Calculated properties

| Crystal | Symmetry | Case | Theory | Remark | Result |
|---|---|---|---|---|---|
| β-Si3N4 | P6_3/m | Sb-on-Si substitution (Sb_{Si}), 1×10²⁰ cm⁻³ defects in the -1 charge state, Sb displaced on relaxation into an interstitial–vacancy-like pair, without phonon–carrier scattering | HSE06 (partly with r2SCAN force constants) + T-matrix and Boltzmann transport | the same calculation in r2SCAN missed its lab check on dopants that give free carriers; this method makes the pure crystal's conductivity far too high | mode-averaged phonon scattering rate at 2 THz due solely to defect-induced mass disorder 1.9 ns⁻¹; mode-averaged phonon scattering rate at 3 THz due solely to defect-induced mass disorder 19 ns⁻¹; mode-averaged phonon scattering rate at 4 THz due solely to defect-induced mass disorder 76 ns⁻¹; mode-averaged phonon scattering rate at 6 THz due solely to defect-induced mass disorder 190 ns⁻¹; mode-averaged phonon scattering rate at 8 THz due solely to defect-induced mass disorder 89 ns⁻¹; mode-averaged phonon scattering rate at 12 THz due solely to defect-induced mass disorder 66 ns⁻¹ |
| ZB InP | - | Al-on-In substitution (Al_{In}), with 1 × 10²⁰ cm⁻³ of charge-neutral defects | PBEsol (partly with r2SCAN force constants) + T-matrix and Boltzmann transport | the same calculation in r2SCAN missed its lab check | mode-averaged phonon scattering rate at 0.5 THz due solely to defect-induced mass disorder 0.033 ns⁻¹; mode-averaged phonon scattering rate at 1 THz due solely to defect-induced mass disorder 0.62 ns⁻¹; mode-averaged phonon scattering rate at 1.5 THz due solely to defect-induced mass disorder 4.6 ns⁻¹; mode-averaged phonon scattering rate at 2 THz due solely to defect-induced mass disorder 26 ns⁻¹; mode-averaged phonon scattering rate at 3 THz due solely to defect-induced mass disorder 120 ns⁻¹ |
| 4H-SiC | - | In-on-Si substitution (In_{Si}), 4H phase, 1×10²⁰ cm⁻³ defects on Si h sites, charge state -1, without free-carrier scattering | PBEsol (partly with r2SCAN force constants) + T-matrix and Boltzmann transport | the same calculation in r2SCAN missed its lab check on dopants that give free carriers; from a small supercell, whose images affect the defect strongly | mode-averaged phonon scattering rate at 2 THz due solely to defect-induced mass disorder 1.0 ns⁻¹; mode-averaged phonon scattering rate at 3 THz due solely to defect-induced mass disorder 8.3 ns⁻¹; mode-averaged phonon scattering rate at 4 THz due solely to defect-induced mass disorder 63 ns⁻¹; mode-averaged phonon scattering rate at 6 THz due solely to defect-induced mass disorder 260 ns⁻¹; mode-averaged phonon scattering rate at 8 THz due solely to defect-induced mass disorder 71 ns⁻¹; mode-averaged phonon scattering rate at 12 THz due solely to defect-induced mass disorder 62 ns⁻¹ |
| zinc-blende AlAs | - | C-on-Al substitution (C_{Al}), -1 charge state, 1 × 10²⁰ defects per cm³, excluding phonon scattering by free carriers | r2SCAN + T-matrix and Boltzmann transport | this method missed its lab check on dopants that give free carriers | mode-averaged phonon scattering rate at 0.5 THz due solely to defect-induced mass disorder 0.00062 ns⁻¹; mode-averaged phonon scattering rate at 1 THz due solely to defect-induced mass disorder 0.011 ns⁻¹; mode-averaged phonon scattering rate at 1.5 THz due solely to defect-induced mass disorder 0.062 ns⁻¹; mode-averaged phonon scattering rate at 2 THz due solely to defect-induced mass disorder 0.26 ns⁻¹; mode-averaged phonon scattering rate at 3 THz due solely to defect-induced mass disorder 2.6 ns⁻¹; mode-averaged phonon scattering rate at 4 THz due solely to defect-induced mass disorder 3.7 ns⁻¹ |
| zinc-blende InAs | F-43m | Ti-on-In substitution (Ti_{In}), +1 charge state, 1 × 10²⁰ defects per cm³, excluding phonon scattering by free carriers | HSE06 (partly with r2SCAN force constants) + T-matrix and Boltzmann transport | the same calculation in r2SCAN missed its lab check on dopants that give free carriers | mode-averaged phonon scattering rate at 0.5 THz due solely to defect-induced mass disorder 0.018 ns⁻¹; mode-averaged phonon scattering rate at 1 THz due solely to defect-induced mass disorder 0.40 ns⁻¹; mode-averaged phonon scattering rate at 1.5 THz due solely to defect-induced mass disorder 4.3 ns⁻¹; mode-averaged phonon scattering rate at 2 THz due solely to defect-induced mass disorder 27 ns⁻¹ |
| corundum-type Ga2O3 | - | Y-on-Ga substitution (Y_{Ga}), with 1 × 10²⁰ cm⁻³ of charge-neutral defects | HSE06 (partly with r2SCAN force constants) + T-matrix and Boltzmann transport | the same calculation in r2SCAN missed its lab check | mode-averaged phonon scattering rate at 1.5 THz due solely to defect-induced mass disorder 0.021 ns⁻¹; mode-averaged phonon scattering rate at 2 THz due solely to defect-induced mass disorder 0.078 ns⁻¹; mode-averaged phonon scattering rate at 3 THz due solely to defect-induced mass disorder 0.73 ns⁻¹; mode-averaged phonon scattering rate at 4 THz due solely to defect-induced mass disorder 5.2 ns⁻¹; mode-averaged phonon scattering rate at 6 THz due solely to defect-induced mass disorder 5.6 ns⁻¹; mode-averaged phonon scattering rate at 8 THz due solely to defect-induced mass disorder 6.5 ns⁻¹ |
| cubic diamond (C) | - | substitutional O impurity (O_{C}), neutral defect with 2 unpaired electrons, concentration 1 × 10²⁰ cm⁻³ | r2SCAN + T-matrix and Boltzmann transport | this method missed its lab check; leaves out scattering by the defect's spin or reorientation | mode-averaged phonon scattering rate at 4 THz due solely to defect-induced mass disorder 0.0048 ns⁻¹; mode-averaged phonon scattering rate at 6 THz due solely to defect-induced mass disorder 0.026 ns⁻¹; mode-averaged phonon scattering rate at 8 THz due solely to defect-induced mass disorder 0.091 ns⁻¹; mode-averaged phonon scattering rate at 12 THz due solely to defect-induced mass disorder 0.64 ns⁻¹; mode-averaged phonon scattering rate at 16 THz due solely to defect-induced mass disorder 4.0 ns⁻¹; mode-averaged phonon scattering rate at 24 THz due solely to defect-induced mass disorder 10 ns⁻¹ |
| cubic BAs | F-43m | N-on-As substitution (N_{As}), charge state -1, 1 unpaired electron, off-center N, free-carrier scattering neglected, defect concentration 1×10²⁰ cm⁻³ | HSE06 (partly with r2SCAN force constants) + T-matrix and Boltzmann transport | the same calculation in r2SCAN missed its lab check on dopants that give free carriers; leaves out scattering by the defect's spin or reorientation; from a small supercell, whose images affect the defect strongly | mode-averaged phonon scattering rate at 1.5 THz due solely to defect-induced mass disorder 0.13 ns⁻¹; mode-averaged phonon scattering rate at 2 THz due solely to defect-induced mass disorder 0.40 ns⁻¹; mode-averaged phonon scattering rate at 3 THz due solely to defect-induced mass disorder 1.9 ns⁻¹; mode-averaged phonon scattering rate at 4 THz due solely to defect-induced mass disorder 6.4 ns⁻¹; mode-averaged phonon scattering rate at 6 THz due solely to defect-induced mass disorder 36 ns⁻¹; mode-averaged phonon scattering rate at 8 THz due solely to defect-induced mass disorder 65 ns⁻¹ |